tetragonal MgSn$_2$PbO$_4$ in No. 107 was studied in SevenNet-l3i5+D3(BJ) (machine-learned potential) (remark: doubtful: the cell and its end members may not have kept one structure), where its energy of mixing from Sn3PbO4 and Mg3PbO4 in the I4mm structure equals 13.45 meV/atom.